Calculated properties

Q: What does DFT (r2SCAN) give for B3AlN2Sb2 (space group P3m1)?
A: The volumetric mass density is 5.118 g/cm^3, the average nearest-neighbor distance is 1.826 Å, the cell parameter a is 3.332 Å, the length of lattice vector c is 11.17 Å and the average distance from the Sb site to its first coordination shell is 2.206 Å.

Q: What does DFT-PBEsol give for TaIrO4 (space group Cmmm, No. 65)?
A: The volumetric mass density is 10.84 g/cm^3, the average nearest-neighbor distance is 1.999 Å, the cell parameter a is 6.510 Å, the lattice parameter b is 6.588 Å, the length of lattice vector c is 3.124 Å and the average nearest-neighbor distance at the 6-coordinate Ir site is 2.016 Å.

Q: What does DFT-PBE give for AuCuO2 (space group R-3m, No. 166)?
A: The volumetric mass density is 8.250 g/cm^3, the average nearest-neighbor distance is 1.911 Å, the cell parameter a is 3.536 Å, the length of lattice vector c is 16.31 Å and the average nearest-neighbor distance at the 6-coordinate Au site is 2.238 Å.

Q: What does DFT-PBEsol give for ZrSnO4 (space group C2)?
A: The volumetric mass density is 2.979 g/cm^3 and the average nearest-neighbor distance is 1.937 Å.